Calculated properties

CrCo2Ir (#63) was studied in r²SCAN (remark: metallic, and in good metals electrons carry most of the heat), where its bulk over shear modulus equals 1.58, its longitudinal sound speed equals 5.34 km/s, its transverse sound speed equals 3.13 km/s, its mean sound speed equals 3.47 km/s, its Debye temperature equals 449 K and its minimum lattice thermal conductivity equals 1.2 W/(m K). Ba2Rh5Sn4 (#69) was studied in r²SCAN (remark: metallic, and in good metals electrons carry most of the heat), where its bulk over shear modulus equals 2.23, its longitudinal sound speed equals 4.17 km/s, its transverse sound speed equals 2.21 km/s, its mean sound speed equals 2.47 km/s, its Debye temperature equals 258 K and its minimum lattice thermal conductivity equals 0.59 W/(m K). Within r²SCAN+rVV10, SnSO4 (#2) is found to have a bulk over shear modulus of 1.94, a longitudinal sound speed of 3.37 km/s, a transverse sound speed of 1.87 km/s, a mean sound speed of 2.08 km/s, a Debye temperature of 255 K and a minimum lattice thermal conductivity of 0.67 W/(m K). TaRu2Zn (#123) was studied in r²SCAN (remark: metallic, and in good metals electrons carry most of the heat), where its bulk over shear modulus equals 2.28, its longitudinal sound speed equals 5.45 km/s, its transverse sound speed equals 2.87 km/s, its mean sound speed equals 3.21 km/s, its Debye temperature equals 392 K and its minimum lattice thermal conductivity equals 1.0 W/(m K).